Formula  Symmetry  Theory  D_calc [g cm⁻³]  expt.
GeNa2S3  #36  PBEsol  2.40  GeNa2S3 (monoclinic, P21/c): density = 2.51 g/cm³